Compound & Space group & System & Theory & Remark & Result \\
\hline
Nb-In compound Nb₅In & P4/mmm, tetragonal & (001)-plane biaxial strain: +3.6%, cell clamped out of plane & PET-OMat-S (machine-learned potential) & - & strain energy 45.57 meV atom⁻¹; mean in-plane stress σ_∥ (positive = tensile) 9.884 GPa \\
barium strontium zinc oxide (Ba₂SrZn₃O₆) & C2, monoclinic & - & r2SCAN meta-GGA & - & E_form -2.3 eV/atom \\
AgSbF6 & R-3 & at 3 GPa & HISS & - & minimum optical phonon frequency ω_min at the Γ point (imaginary modes negative) 84.50 1/cm \\
VRuPtAu & Pmmm & - & LDA (VWN) & - & density of states N(E) averaged over approximately E_F ± 0.2 eV 1.045 states/eV per atom; mean magnitude of the group velocity on the Fermi surface 2.558 10⁵ m/s; spin polarization P close to the Fermi level 47.54 %; largest local magnetic moment (spin contribution) 0.759 Bohr magnetons \\
Na2AgInSe2 & P-6m2 & on the lattice of Na2AgAuSe2 & MS2 & - & calculated E_gap 0.0 eV \\
Ti-Pt-Cu-Al compound Ti₂PtCuAl₄ & Amm2, orthorhombic & - & TM & doubtful: it includes the strain energy of another functional's geometry & E_form -0.5 eV/atom \\
hafnium tin titanium oxide (Hf₂SnTiO₈) & Cmm2, orthorhombic & - & AM05 & - & calculated direct band gap 2.301 eV \\
zinc silver antimonide (ZnAgSb) & P4/nmm, tetragonal & - & DFT (PBEsol) & - & E_form 0.1 eV/atom \\
Y-Ag-Zn compound YAg₂Zn₂ & I4/mmm, tetragonal & biaxial ε_∥ = +2.4%, (110) plane & DFT-LDA & - & density of states N(E) averaged over approximately E_F ± 0.2 eV 0.557 states/eV per atom \\
lead tin sulfide (Pb₃SnS₄) & R3̄m, rhombohedral & biaxial ε_∥ = +2.4%, (0001) plane & HISS & - & cell volume per atom 26 Å^3/atom \\
Ga4Al2N4SbP & Cm & +3% biaxial strain in the (100) plane & r2SCAN meta-GGA & - & density of states N(E) averaged over approximately E_F ± 0.4 eV 0.091 states/eV per atom; strain energy 23.52 meV atom⁻¹; mean in-plane stress σ_∥ (positive = tensile) 8.127 GPa \\
CuAgMnSiTe₄ & I4̄, tetragonal & - & HSE06 hybrid DFT & - & density ρ 5.417 g/cm3; mean NN distance 2.605 Å; a 6.208 Å; c-axis lattice parameter 12.17 Å; ⟨d⟩ from the Mn site to its 4 NNs 2.797 Å \\
Cu₂Ga₂TeSe₃ & C2, monoclinic & - & r2SCAN meta-GGA & - & transverse sound velocity v_t of the polycrystalline aggregate 2.339 km s⁻¹; elastic-constant Debye temperature T_D 272.6 K \\
yttrium ruthenium phosphide (Y₂RuP) & Amm2, orthorhombic & - & DFT (PBEsol) & - & resistivity ρ at 300 K 67 uOhm cm \\
copper aluminum tin telluride (CuAlSnTe₄) & I4̄, tetragonal & - & AM05 & - & cell volume per atom 31 Å^3/atom \\
Mn-Fe-Ni compound MnFe₂Ni & R3̄m, rhombohedral & - & PBEsol+SOC & - & density of states N(E) averaged over approximately E_F ± 0.2 eV 1.222 states/eV per atom; largest local magnetic moment (spin contribution) 2.751 Bohr magnetons; maximum on-site orbital magnetic moment (absolute value) 0.069 Bohr magnetons \\